Compound  Space group  Case  Theory  Remark  Vertical emission energy for radiative electron capture at charge state -2 [eV]  Vertical defect-to-conduction-band transition energy, initial charge -3 [eV]
monoclinic HfO2  P21/c  Au on Hf's site, net spin 1 μB at charge -2 and 0 μB at charge -3  DD-r2SCAN  it has rearranged away from the named sites; such values missed their lab check  0.83  4.74